r2SCAN gives a hydrogen–magnesium defect pair (H(i)–Mg(Ga)) in β-gallium oxide (C2/m) (charge 0, at a 6-fold site of Ga, C1 symmetry, atom: the defect's H, with 1 O as neighbours) a H...O separation to the closest acceptor toward which the O-H bond is directed of 1.91 Å, a R(O···O) to the nearest acceptor faced by the O–H group of 2.84 Å and an O-H···O angle to the nearest acceptor that the O-H bond points toward of 157 °.

CCSD(T)//ωB97X-D3(BJ) gives gaseous Te2 (name: ditellurium) (remark: not checked against measurements) a vertical ionization energy of 7.96 eV, an adiabatic IP of 8.00 eV, a vertical electron affinity EA_v of 1.96 eV and a vertical electron detachment energy of the anion of 2.11 eV.

PBEsol on HSE06 geometries predicts that a vacancy of B in h-BN (P63/mmc) (at the measured lattice, charge -2, spin 1/2, about Cs symmetry, nucleus: N with 3 B at 1.43 to 1.61 Å, part of the defect, 2.97 Å from the atom with the most spin) has an isotropic ¹⁴N hfcc of -0.55 MHz, a ¹⁴N dipolar HFCC A_dip (A∥ = A_iso + 2A_dip) of -0.14 MHz, an e²Qq/h (¹⁴N) of -2.68 MHz and a Voronoi spin population of the atom of 0.001 electrons.

ωB97M-V//ωB97X-D3(BJ) gives the gas-phase atomization of TaI to Ta + I (remark: not checked against measurements; includes a large, rough spin-orbit shift; a ground state's spin is unsure; an atom's spin-orbit lowering may be too small) a dissociation energy at 0 K of 2.17 eV.

r2SCAN gives a tin–carbon defect pair (SnSi–CSi) in quartz (silica) (P3221) (charge +1, C1 symmetry, atom: the defect's C, with 3 O as neighbours) a largest eigenvalue of the on-site force-constant matrix (all other atoms held fixed) of 77.3 eV/Å², an intermediate principal value of the onsite force-constant tensor Φ_ii (all other atoms clamped) of 69.6 eV/Å² and a minimum principal value of the onsite force-constant tensor Φ_ii (all other atoms clamped) of 19.7 eV/Å².

r2SCAN predicts that an H atom (of a hydroxyl; nearest O at 0.995 and 1.73 Å; its O has Ga at 1.87 Å (which has 5 O), In at 2.10 Å (6 O)) at interstitial H (charge +1; as a hydroxyl; nearest metals Ga at 2.3 Å, In at 2.6 Å, Ga at 2.6 Å, Zn at 2.7 Å and Ga at 2.9 Å) in amorphous InGaZnO4 (remark: such values missed their lab check, which had only other elements; a learned potential made the glass) has a ²H quadrupole coupling C_Q (eQV_zz/h) of 0.203 MHz and an asymmetry parameter of the nuclear quadrupole interaction of 0.12.

r2SCAN ΔSCF on r2SCAN+rVV10 geometries predicts that an N atom (bonded to Ru of the surface) of reacted NF3 (split into N (on Ru) and 3 × F (on Ru)) on clean Ru(0001) (surface concentration Γ = 0.99 nm⁻²) (remark: its lab check passed, but had no case like this; other products may be lower) has a N 1s binding energy (referenced to the Fermi level, calibrated to one measured line) of 396.86 eV.

r2SCAN+rVV10 gives Zn single atom on defective free-standing 1H-MoSe2 monolayer with one missing Mo atom (relaxed adsorption geometry) (remark: this method missed its lab check) a perpendicular distance from the mid-plane of the sheet of 0.37 Å.

scalar-relativistic ωB97M-V predicts that the V–Kr pair (neutral atoms, isolated) (lowest-energy state found, classical scattering from the repulsive branch, as a function of c.m. collision energy) (remark: not checked against measurements) has a σ_m at 100 eV of 4.13 Å², a σ_m at 300 eV of 2.47 Å², a σ_m at 1000 eV of 1.26 Å² and a σ_m at 3000 eV of 0.616 Å².

r2SCAN ΔSCF on r2SCAN+rVV10 geometries gives a Zr atom (bonded to 3 N and 5 C) of intact adsorbed ZrCp(NMe2)3 on bare CoSi2(111) slab whose topmost trilayer is Si–Co–Si (surface concentration Γ = 0.91 nm⁻²) (remark: not checked against measurements; less sure for a transition metal in a compound) a core-level Zr 3d5/2 binding-energy shift (relative to Zr bonded to 3 N and 5 C in gaseous ZrCp(NMe2)3, after adding the adsorbate-free surface's work function) of 0.89 eV, an initial-state part of the Zr 3d5/2 shift (relative to Zr bonded to 3 N and 5 C in gaseous ZrCp(NMe2)3, after adding the adsorbate-free surface's work function) of 3.72 eV and a final-state (screening) part of the Zr 3d5/2 shift (relative to Zr bonded to 3 N and 5 C in gaseous ZrCp(NMe2)3, after adding the adsorbate-free surface's work function) of -2.83 eV.

r2SCAN gives H interstitial in amorphous In-Ga-Zn-O (In:Ga:Zn = 2:2:1) (E_F = E_CBM, μ = ½E(H2)) (remark: a learned potential made the glass; not checked against measurements) a standard deviation among samples of the formation energy at the energetically most favorable site, charge +1 of 0.11 eV and a standard deviation across samples of the formation energy at the most stable site in charge state -1 (hydride only for charge -1) of 0.24 eV.

LC-ωPBE-D3(BJ)/SMD//B3LYP-D4 with no outer waters and a literature proton hydration energy predicts that the aqueous-phase deprotonation reaction [Al(C5H7O2)(H2O)4]²⁺ → [Al(C5H7O2)(OH)(H2O)3]⁺ + H⁺ (ligand, in any protonation state: acetylacetonate) (remark: the same calculation in ωB97M-V/SMD missed its lab check; the method's mean absolute error on like measurements is 4.1 log units) has an acid dissociation constant (pKa) at 25 °C of 2.8.

B2GP-PLYP-D3(BJ)//ωB97X-D3(BJ) gives the ionizing collision of an electron with a free SeO2(OH) molecule producing SeO(OH) + O⁺ + 2e (remark: not checked against measurements) a thermodynamic threshold energy at 0 K of 16.08 eV.

CCSD(T)//ωB97X-D3(BJ) gives the gas-phase ion-pair formation e⁻ + C2F3 → C2F2⁺ + F⁻ + e⁻ (parent molecule: trifluorovinyl radical) (remark: not checked against measurements) a thermodynamic threshold energy at 0 K of 10.90 eV.

ωB97M-V/SMD//B3LYP-D4 with no outer waters predicts that [GaF5]2- (solvent: water) (triangular bipyramid, multiplicity 1) has a net atomic charge of gallium from intrinsic atomic orbitals of 1.45 e and a ⟨q_IAO⟩ of the F ligands of -0.69 e.

DD-r2SCAN predicts that phosphorus incorporated on the silicon sublattice (PSi) in zirconium silicate (ZrSiO4) (I41/amd) (lowest-energy configuration for each charge state) (remark: not checked against measurements) has a lowest principal value of the force dipole tensor at defect charge q = +1, Fermi level at the top of the valence band (positive when it dilates the crystal) of -6.0 eV, an elastic dipole tensor, middle principal component, q = +1, E_F at VBM, positive if the defect expands the lattice of -1.6 eV and a maximum eigenvalue of the elastic dipole tensor P_ij for q = +1 and E_F = E_VBM (positive = expansive) of -1.6 eV.

LDA predicts that polar orthorhombic (Pca21) HfO2 with Gd on 3.12% of the cation sites, Sc on 3.12% of the cation sites and compensating vacancies on 1.56% of the O sites (stress-free, one quasi-random Hf30GdScO63 cell) has an ε_r^S (static, mean) of 21.0, a static relative permittivity ε_r along the long axis a at constant strain of 18.8, an ε_22^S (static) of 22.9 and a clamped static relative permittivity along the polar axis c of 21.4.

RPBE on rescaled r2SCAN geometries gives a free-standing 1.84 nm thick (010) film of nickel monosilicide (NiSi) (Pnma) (slab of 11 atomic layers, ordered O adlayer (3.5 atoms/nm²) on the top surface) an electronic density of states D(E_F) per atom of the conducting material of 0.353 states/(eV atom).

r2SCAN-D4//ωB97X-D3(BJ) gives the gas-phase dissociative ionization e⁻ + Ga(tBu) → Ga⁺ + tBu + 2 e⁻ (remark: not checked against measurements) a thermodynamic threshold energy at 0 K of 8.08 eV.

transition-state theory with Eckart tunneling on r2SCAN-D4//ωB97X-D3(BJ) predicts that the gas-phase reaction RuO4 + SiH3NHSiH3 → RuO3(N(SiH3)2)(OH) (second reactant: a molecular model of an imide bridge; surface modeled: silicon nitride) (remark: not checked against measurements; spin-contaminated; part of the path wasn't followed, so the barrier may be higher) has a log10 rate constant (cm3 molecule-1 s-1, 100 °C, high-P limit) of -29.7, a log10 rate constant (cm3 molecule-1 s-1, 200 °C, high-P limit) of -26.5, a log10 rate constant (cm3 molecule-1 s-1, 300 °C, high-P limit) of -24.4 and a log10 rate constant (cm3 molecule-1 s-1, 400 °C, high-P limit) of -22.8.

rev-vdW-DF2 gives Al(CH3)Br adsorbed on Al/Sc-terminated Al3Sc(111) (remark: this method missed its lab check) a formation energy relative to Al(s), HBr(g), CH4(g) and H2(g) of -1.75 eV.

r2SCAN on r2SCAN+rVV10 geometries gives a free-standing (011) film of 8 cation layers cut from polar orthorhombic (Pca21) ZrO2 (polar axis c, with 1 × (O²⁻ added on the positive face and O²⁻ taken off on the negative face) per 38 Å² cell) (remark: not checked against measurements; includes the effect of the field from its faces' net charge; it may have no barrier to the lower form; rough, as the bare film leaves this phase; only metastable) an energy change relative to the bare film per pair of surface charges added (negative = favorable) of 1.890 eV.

LAK on r2SCAN geometries gives an O atom (bonded to 1 Ga and 3 Zn; 2.78 Å from the defect) at interstitial H (charge -1; as a hydroxyl; nearest metals Zn at 2.5 Å, Zn at 2.5 Å, Zn at 2.6 Å, Zn at 2.8 Å and Zn at 3.0 Å) in a-InGaZnO (In:Ga:Zn = 1:3:6) (remark: such values missed their lab check; a learned potential made the glass; it may ionize in a larger cell; metals trap two of the electrons, and in HSE06 such forms are almost never as stable as charge +1; the sign means little, as η is near 1) a ¹⁷O C_Q of 2.57 MHz.

RPBE-D3//r2SCAN+rVV10 gives SiCl2 on fluorinated α-Al2O3(0001), bridging F density 15.3 × 10¹⁴ cm⁻² (molecularly adsorbed at 0.73 per nm²) (remark: not checked against measurements) an E_ad (negative values indicate attraction to the surface) of -0.31 eV.

r2SCAN predicts that a vacancy–magnesium defect pair (VO–MgTi) in anatase (titanium dioxide) (q = 0) has a mean Bader charge on 2 O atoms at 1.9 Å from the defect centre of -1.21 e, a mean Bader charge on 2 O atoms at 2.4 Å from the defect centre of -1.19 e, a mean Bader charge on 2 Ti atoms at 2.6 Å from the defect centre of 2.24 e, a Bader charge of one O atom 3.1 Å from the defect center of -1.20 e, a mean Bader charge on 4 O atoms at 3.2 Å from the defect centre of -1.19 e and a mean Bader charge on 2 Ti atoms at 3.8 Å from the defect centre of 2.32 e.

rev-vdW-DF2 gives c-C(CH3)N(CH3)SiN(CH3)/Ir(111) a nearest surface Ir distance from adsorbate C of 2.15 Å, a nearest surface Ir distance from adsorbate N of 2.12 Å, a nearest surface Ir distance from adsorbate Si of 2.33 Å, an intramolecular C–C bond length of the adsorbed species of 1.51 Å, a longest C–N bond in the adsorbed species of 1.51 Å and an intra-adsorbate N–Si bond length of 1.87 Å.

B2GP-PLYP-D3(BJ)//ωB97X-D3(BJ) gives the gas-phase dissociative ionization e⁻ + InMe2(nBu) → InMe(nBu)⁺ + CH3 + 2 e⁻ (remark: not checked against measurements) a thermodynamic threshold energy at 0 K of 8.14 eV.

binary-encounter-Bethe (BEB) theory on Hartree-Fock orbitals with an ωB97M-V threshold predicts that gaseous V(OMe)3 (name: trimethoxovanadium) (remark: not checked against measurements; Hartree-Fock's electronic state may differ from DFT's) has a Maxwellian EII rate coefficient at kT_e = 2 eV of 3.6e-16 m³/s, a Maxwellian EII rate coefficient at kT_e = 3 eV of 2.6e-15 m³/s, a Maxwellian EII rate coefficient at kT_e = 5 eV of 1.7e-14 m³/s and a Maxwellian EII rate coefficient at kT_e = 10 eV of 9.7e-14 m³/s.

ωB97M-V//r2SCAN+rVV10 gives the reaction N-H* + HfCp2Cl2 → N-Hf(C5H5)Cl2* + CpH (with that N pulled off the surface, so that the unit has no bond to the surface; HfCp2Cl2 = dichlorobis(cyclopentadienyl)hafnium) on AlN(0001) surface terminated by NH2 on three quarters of the top Al and by NH3 on the remaining quarter (lateral cell area: 1.00 nm²) (remark: not checked against measurements; a product has no bond to the surface, and might desorb; the polar slab has an unscreened field) a reaction energy to the adsorbed products, relative to the separated reactants of 1.44 eV, an E(separated products) − E(separated reactants) of 1.91 eV and a product desorption energy of 0.46 eV.

LAK on r2SCAN geometries predicts that In2O3 (Ia-3) with Lu on 6.25% of the In sites (1.9×10²¹ cm⁻³) (periodic array of neutral dopants, site beside 6 O, at the undoped r2SCAN lattice, site symmetry 2, no spin-orbit coupling) (remark: not checked against measurements; another form is close in energy, and other methods may prefer it) has a change in energy with doping of the lowest level arising from valence band edge splitting of -0.088 eV, a spectral weight of the lowest VBM-derived level of 11 %, an energy of the second-lowest VBM-derived level in the doped crystal relative to the undoped VBM of -0.010 eV and a SW of the 2nd-lowest VBM sublevel of 82 %.

ωB97M-V//ωB97X-D3(BJ) predicts that the gas-phase dissociation CH2SiMe3⁻ → CH3Si(CH2)CH3⁻ + CH3 (parent molecule: trimethylsilylmethyl radical) (remark: not checked against measurements) has an energy of dissociation at 0 K of 3.40 eV.

RPBE gives Si at the Rh/SiO2 coincidence phase boundary, (111) plane of Rh against the O-terminated (0001) plane of α-quartz SiO2 (areal solute density 1/0.81 nm⁻², commensurate 13:4 surface cells, θ = 13.9°, ε(SiO2) = -1.5%, -1.5%) (remark: the same calculation in r2SCAN missed its lab check; an idealized interface, with no sites tried inside the SiO2; a lower, rearranged form isn't counted; the fracture surfaces are metastable; the bare oxygen-rich face may have a lower form) an effect of solute on work of separation, per solute atom, Rice-Wang (positive = cohesion-enhancing, negative = embrittling), Rh-side fracture surface carrying the solute of 0.23 eV.